First-principles data

V_O near the a-La2O3/a-SiO2 interface, 5.8 Å into the amorphous La2O3 from interface 2, at a site bonded to 3 La; TASK (remark: one site in one model; the glass itself may hold the carrier; the same calculation in HSE06 missed its lab check); E_t − E_v (+1/0), a-La2O3: 4.03 eV